DFT results

formula; case; functional; remark; ⁷¹Ga QCC (C_Q) [MHz]; EFG asymmetry parameter η
amorphous Ga-Zn oxide (Ga:Zn = 5:1); "Ga atom (neighbours O at 1.78, 1.83, 1.87 and 1.91 Å; nearest metal Ga at 3.12 Å; 2.39 Å from the defect) at interstitial H (charge +1; as a hydroxyl; nearest metals Ga at 2.4 Å, Ga at 2.5 Å, Ga at 2.5 Å, Zn at 3.0 Å and Ga at 3.1 Å)"; r2SCAN meta-GGA; "such values missed their lab check; a learned potential made the glass"; 21.8; 0.48